Crystal & Space group & System & Method & Remark & Result \\
\hline
rock salt indium monophosphide & - & boron interstitial defect & r²SCAN & - & volume that one added B atom takes up 15.4 Å³; change of the cell's net moment with one B atom added 0.00 μB \\
molybdenum dinitride & P6̄m2, no. 187 & boron interstitial defect & r²SCAN & - & volume that one added B atom takes up 11.7 Å³; change of the cell's net moment with one B atom added 1 μB \\
ScHf₃N₄ & Pm3̄m, no. 221 & boron interstitial defect & r²SCAN & with one N atom pushed out of its site & volume that one added B atom takes up 15.1 Å³ \\
gadolinium indate & P6₃cm, no. 185 & boron interstitial defect & r²SCAN & - & volume that one added B atom takes up 16.7 Å³; change of the cell's net moment with one B atom added 0.04 μB \\